{"compound": "amorphous SiO2 with 4.1 OH per nm²", "system": "Si atom (in a molecule with no bond to the surface; bonded to 3 O and C) of intact adsorbed SiPh(OMe)3, coverage 0.69 per nm²", "method": "r²SCAN+rVV10", "remark": "one small patch, and a learned potential made the glass; the surface is metastable, as it has a lower form", "distance from Si to its nearest bonded O neighbour [angstrom]": 1.62, "maximum Si–O bond length [angstrom]": 1.65, "d_Si-C [angstrom]": 1.83, "z coordinate relative to the highest non-hydrogen atom of the slab without adsorbate [angstrom]": 1.0}